DFT results

At the r²SCAN level, the (0001) surface of Ti2Al2N in P-3m1 shows a WF of 4.07 eV.
At the r²SCAN level, the (111) surface of HfZr2S in P42/n shows a WF of 3.44 eV.
According to r²SCAN, a (0001)-oriented surface of Au2B4Mo in #164 has a WF of 5.61 eV.
According to r²SCAN, a (11-1)-oriented surface of N2Ti5 in #15 has a WF of 3.37 eV.
At the r²SCAN level, a (0001)-oriented surface of As2Ni4Sc in #166 (no spin) shows a WF of 4.37 eV.
According to r²SCAN, a (112)-oriented surface of Be2NiRhTa2 in #63 (no spin) has a WF of 4.19 eV.
According to r²SCAN, a (001)-oriented surface of Cu10Ge4NiZn in #11 (no spin) has a WF of 4.42 eV.
According to r²SCAN, the (11-20) surface of Li3Ti3Ta5Ir8Si8 in R3m has a WF of 3.68 eV.
According to r²SCAN, the (001) surface of Mg4Ag3Tl in P4/mmm (another cut) has a WF of 4.02 eV.
At the r²SCAN level, the (101) surface of MgFe2Ir4Be in I41/amd shows a WF of 4.37 eV.
According to r²SCAN, a (001)-oriented surface of Ca2O7Ti4 in #139 has a WF of 2.52 eV.
At the r²SCAN level, a (110)-oriented surface of NiRu in #59 shows a WF of 5.05 eV.
At the r²SCAN level, a (110)-oriented surface of Cu4ScTh in #216 shows a WF of 3.94 eV.
At the r²SCAN level, a (100)-oriented surface of Ga9Rh3Sc2 in #15 shows a WF of 4.61 eV.
According to r²SCAN, a (10-13)-oriented surface of Cu4LaSr in #191 has a WF of 2.91 eV.
According to r²SCAN, a (0001)-oriented surface of NiPt2 in #166 has a WF of 5.11 eV.
At the r²SCAN level, a (10-10)-oriented surface of CuHfTi in #194 shows a WF of 3.73 eV.
According to r²SCAN, a (0001)-oriented surface of B12V5 in #191 has a WF of 6.53 eV.
At the r²SCAN level, a (100)-oriented surface of AlRe5V3W in #139 shows a WF of 4.87 eV.
According to r2SCAN+rVV10, a (001)-oriented surface of Mo13N24 in #12 has a WF of 6.82 eV.
At the r2SCAN+rVV10 level, the (113) surface of NbPt5Si in P4/mmm shows a WF of 5.23 eV.
At the r²SCAN level, a (22-43)-oriented surface of C40 tantalum disilicide shows a WF of 4.47 eV. In experiments on TaSi2 (P6222), the work function is 4.71 eV (298 K).
At the PBEsol level, a (100)-oriented surface of AlCuLi2 in #47 shows a WF of 2.66 eV.
At the r²SCAN level, a (331)-oriented surface of BPd6Y2 in #225 shows a WF of 4.30 eV.
According to r2SCAN+rVV10, a (100)-oriented surface of Ga2InOs in #113 has a WF of 4.65 eV.
At the r²SCAN level, the (30-32) surface of TiTcGe in P-62m shows a WF of 4.22 eV.
At the r²SCAN level, a (103)-oriented surface of LiMg6Ni in #139 (no spin) shows a WF of 3.22 eV.
According to r²SCAN, a (21-30)-oriented surface of AlHf2 in #194 has a WF of 4.00 eV.
According to r²SCAN, the (310) surface of Hf4N5 in I4/m has a WF of 2.62 eV.
According to r²SCAN, a (11-23)-oriented surface of B6LuTi2 in #166 has a WF of 3.97 eV.
According to r²SCAN, a (100)-oriented surface of Al3Sr in #63 has a WF of 3.30 eV.
At the r2SCAN+rVV10 level, the (11-20) surface of Ti5Fe2Ru8Sn2Si3 in R-3m shows a WF of 4.50 eV.